TPSS predicts that ScAl3N4 in P3m1 (at 16 GPa) has an electron effective mass of 0.87 m_e.